[HSE06] rhombohedral In4ZnAs4S [R3m], constrained to the ZnGa4As4S lattice: computed minimum direct energy gap = 1.051 eV
[HSE06] cubic Ga6Ba4O12S [I-43m], constrained to the Sr4Ga6O12S lattice: computed minimum direct energy gap = 3.719 eV, median optical transition energy = 10.58 eV
[HSE06+D3(BJ)] triclinic C23H11F5O2S2 [P-1], under 0.5 GPa pressure (remark: doubtful: the cell isn't fully relaxed): computed minimum direct energy gap = 2.403 eV
[HSE06] Cd5ZnSSe5 [P3m1], -3% biaxial strain in the (0001) plane: computed minimum direct energy gap = 1.447 eV, orientationally averaged effective hole mass (harmonic average) = 0.340 mₑ, mean in-plane stress σ∥ (positive = tensile) = -2.731 GPa